DFT results

| Compound | Space group | System | Theory | Remark | Result |
|---|---|---|---|---|---|
| H2 Lu1 N1 O5 | P21 | - | r²SCAN+rVV10 | - | calculated monolayer bandgap E_g 4.38 eV; calculated minimum vertical band gap of the free-standing layer 4.39 eV |
| YAP (YAlO3) | - | Al_i | DD-RSH-CAM | further charges may be stable | zero-phonon line (ZPL) for hole capture at q = +2 5.79 eV; relaxation energy for hole capture in charge state +2 2.12 eV; vertical emission energy for radiative hole capture by the +2 state 3.66 eV; photoluminescence linewidth at 300 K for recombination of a valence-band hole with the defect in charge state +2 0.89 eV |
| Ba3Al2Si2 | Immm | neutral Si vacancy, Si-rich | DFT (r2SCAN) | - | defect formation enthalpy ΔH_f 2.30 eV |
| alpha-PbO2-type SnO2 | - | H_i | r²SCAN with HSE06 band edges | - | charge-state transition level (0/+) referenced to the VBM 3.11 eV; charge-state transition level (0/+) under the CBM 0.02 eV |
| O9 Ta2 Te2 | P21/c | O_i | r²SCAN with HSE06 band edges | further charges may be stable | N_unpaired (q = +2) 2; N_unpaired (q = +1) 1; N_unpaired (q = -2) 0.00 |
| Cu1 Ga1 Se3 Zn1 | Cm | H_i, under the most favorable growth conditions for the defect | r²SCAN with HSE06 band edges | - | ΔH_f (E_F = E_VBM + E_g/2) 1.75 eV |
| thortveitite-type Ca2As2O7 | - | - | DFT (r2SCAN) | - | E_hull 9 meV atom⁻¹; cohesive energy 4.98 eV/atom; D_calc 3.59 g/cm³ |
| In1 Pt2 Y1(10-10) surface | P63/mmc | half a plane of In termination above YPt2 | DFT (r2SCAN) | - | work function 3.95 eV |
| ordered GaSb0.75As0.25 | P-43m | H_i | DD-RSH-CAM | - | charge-state transition level (0/+) referenced to the VBM 0.47 eV; charge-state transition level (0/+) under the CBM 0.00 eV |
| RhPt4 | I4/m | (110) surface, ending in half a plane of Rh over Pt | DFT (r2SCAN) | - | isotropic part of the surface stress tensor (positive for tension) 2.8 N/m |
| Bi1 Ca2 O6 V1(1 3 0) surface | Cmc21 | CaO termination above O | DFT (r2SCAN) | - | surface energy 0.60 J/m2 |
| AgZn3InS5 | P1 | Sr on Ag's site, site 1a at 0.5 0.52 0.6 | hybrid DFT (HSE06) | further charges may be stable | charge-state transition level (0/+) referenced to the VBM 2.37 eV; charge-state transition level (0/+) under the CBM 0.03 eV |
| Al2 Ca1 O4 | P21/c | V_O, Wyck. 4e, frac. coords [0.49, 0.66, 0.56] | r²SCAN with HSE06 band edges | further charges may be stable | photoluminescence linewidth at 300 K for recombination of a valence-band hole with the defect in charge state 0 0.80 eV |
| orthorhombic SiP | Cmc21 | Se_P, 4a site (0, 0.0, 0.64), most favorable growth conditions for the defect | r²SCAN+rVV10 with HSE06 band edges | further charges may be stable | ΔH_f (E_F = E_VBM + E_g/2) 0.79 eV |
| chalcopyrite AgGaSe2(1 1 0) surface | - | Se termination above AgGa | DFT (r2SCAN) | - | surface energy 0.35 J/m2 |
| Cu1 In4 Pt1(1 0 0) surface | P4/mmm | half a plane of CuIn2 termination above PtIn2 | DFT (r2SCAN) | - | Cu surface-atom displacement along the outward normal, referenced to the slab center -0.17 angstrom; In surface-atom displacement along the outward normal, referenced to the slab center -0.09 angstrom |
| Au1 S2 Y1 | R-3m | Y_i | r²SCAN+rVV10 with HSE06 band edges | further charges may be stable | charge-state transition level (+/3+) referenced to the VBM 0.85 eV; charge-state transition level (+/3+) under the CBM 1.91 eV |
| CuTe2I | P21/c | (10-2) surface, ending in CuI over Te | r²SCAN+rVV10 | - | isotropic part of the surface stress tensor (positive for tension) 0.3 N/m |
| Ba1 Pd2 S4(0 1 0) surface | P21/m | half a plane of PdS2 termination above BaPdS2, from the bulk band edges | hybrid DFT (HSE06) | - | electron affinity χ 4.49 eV |
| 3C-SiC | - | potassium hopping between interstitial positions, q = +1, unpaired electrons: 2 | RPA+ on HSE06's orbitals | If the spin changes on the way, to 0 unpaired electrons, the barrier in r2SCAN could be as low as 1.42 eV; If the spin changes on the way, to 0 unpaired electrons, the barrier in HSE06 could be as low as 1.24 eV; The program warned of gap_may_close; this method missed its lab check | energy barrier for migration in three dimensions 1.60 eV |
| As2Se3 | P-1 | Mg on As's site, site 2i at 0.06 0.13 0.16, in the growth that favours it most | r²SCAN+rVV10 with HSE06 band edges | further charges may be stable | defect formation energy of the +1 charge state for E_F at the valence band edge 1.21 eV; defect formation energy of the -1 charge state for E_F at the valence band edge 2.23 eV |
| Hf1 Rb1 Se3 Tl1 | P21/m | - | r²SCAN+rVV10 | - | monolayer electron affinity χ 3.19 eV; monolayer thickness between outermost atomic centers 10.29 angstrom; basal spacing of the crystal 10.43 angstrom; nearest atom-pair distance across the interlayer gap 3.60 angstrom |
| Ba2 F2 S3 Sn1(0 0 1) surface | Pnma | 2 S termination above half a plane of Ba and S | DFT (r2SCAN) | - | position of filled surface states above the valence band edge 0.11 eV; isotropic part of the surface stress tensor (positive for tension) 0.1 N/m |
| Se1 Te2 Zn3 | Cc | Ni_Zn, 4a site (0.0, 0.24, 0.52), most favorable growth conditions for the defect | r²SCAN+rVV10 with HSE06 band edges | - | ΔH_f (E_F = E_VBM + E_g/2) 0.60 eV |